First-principles data

pristine Mo(110), reaction Ru(tmm)(CO)3 → C7H5O3Ru* + H* (by C-H scission; Ru(tmm)(CO)3 = tricarbonyl(trimethylenemethane)ruthenium) at a full inhibitor layer of butanal (bound by butanal → C4H7O* + ½ H2; 5.9 per nm²), 1.54 nm² cell, gas at 10 Pa; transition-state theory on r²SCAN+rVV10 (remark: not checked against measurements; a higher saddle may lie on the way; an unconfirmed saddle; assumes that the H is carried off; the inhibitors move aside, over an unknown barrier; with estimated vibrations); log10 of the net turnover frequency in s⁻¹ at 150 °C, neglecting competing reactions -34.5; log10 of the net turnover frequency in s⁻¹ at 250 °C, neglecting competing reactions -28.5; log10 of the net turnover frequency in s⁻¹ at 350 °C, neglecting competing reactions -24.4
beta-Ga2O3 [C2/m], C on O's site, charge +3, spin 1/2, on the O site with 3 Ga at a mean 1.91 Å, about C1 symmetry; PBEsol on HSE06 geometries (remark: this charge is never the stable one); summed spin population Σρ(C) 0.57 electrons; summed spin population Σρ(Ga) 0.13 electrons; summed spin population Σρ(O) 0.30 electrons
low-density amorphous InGaZnO4 (4.75 g/cm³) with one O atom replaced by F, at an O site originally bonded to Ga at 1.88 Å, Zn at 2.01 Å, In at 2.26 Å, In at 2.45 Å; HISS (remark: a learned potential made the glass; not checked against measurements; one site in one model); (+/−) charge transition level below the CBM 0.15 eV
SiMe3F adsorbed on bare Ru(0001), coverage 0.99 per nm², reacted: split into SiC2H6F (on Ru) and CH3 (on Ru), 1 Si-C bond opened; rev-vdW-DF2 (remark: the same calculation in r2SCAN+rVV10 missed its lab check; other products may be lower); reactive adsorption energy relative to the gas-phase molecule (negative = exothermic) -0.73 eV
amorphous SiO2 of low density, reaction Si-O + H2O → Si-OH + H-O of one molecule with one Si-O bond, at one 1.61 Å bond picked as typical, with the attacked Si bonded to 4 O, and the leaving O to 2 Si at an angle of 146° to the bond; transition-state theory on r²SCAN+rVV10 (remark: not checked against measurements; the glass is a bond-switching model; no tunnelling or back reaction); log10 of the pre-exponential factor in s⁻¹ at 25 °C, including the zero-point contribution 11.7; log₁₀ k (k in s⁻¹, from the reactant complex, 400 °C) -0.8; base-10 logarithm of the per-bond reaction rate in s⁻¹ under equilibrium with the gas phase (p = 1 bar, T = 400 °C) -4.0; log10 of the pre-exponential factor in s⁻¹ at 400 °C, including the zero-point contribution 11.0; log₁₀ k (k in s⁻¹, from the reactant complex, 900 °C) 4.0; base-10 logarithm of the per-bond reaction rate in s⁻¹ under equilibrium with the gas phase (p = 1 bar, T = 900 °C) 0.0
aqueous reaction SiF3-NH2 + F⁻ (Si–N cleavage, SiN_x cluster model), 3 further explicit waters, etchant at 1 mol/L, associative path; ωB97M-V/C-PCM//B3LYP-D4 (remark: this method missed its lab check; the change with temperature is unreliable; rough, as its top isn't a saddle; ωB97M-V's Si-N barriers are far below those from measured etch rates); log10 of the reaction rate per bond in 1/s from the Eyring equation at 80 °C with 1 M etchant 5.8
HCl/wz-ZnO(10-10) adsorption system (6.0 molecules nm⁻², initially bare surface), 1.34 nm² cell; r²SCAN+rVV10; Q_Bader (mean, before modification) of surface O that ends up bonded to 1 added H -1.24 e; q_O from Bader analysis, averaged over surface O with 1 bonded added H, after modification -1.26 e; ⟨d(O–Zn)⟩ of the intact back bonds before modification for surface O bonded to 1 of the added H atoms 1.885 angstrom; average length of the unbroken O–Zn back bonds after surface modification, for surface O atoms with 1 added H attached 2.031 angstrom
CH3CH(CH3)N adsorbed on Al-terminated θ-CuAl2(001); optB88-vdW//rev-vdW-DF2 (remark: the same calculation in rev-vdW-DF2 missed its lab check); reaction energy to form it from the gases CH4, NH3 and H2 0.38 eV